DFT results

γ-InSe (R3m), interstitial Zn by HSE06 → distance from the Zn atom to its nearest neighbour, Se (charge +2) 2.39 Å, distance from the Zn atom to its nearest neighbour, Se (charge +1) 2.68 Å, distance from the Zn atom to its nearest neighbour, Se (charge 0) 2.63 Å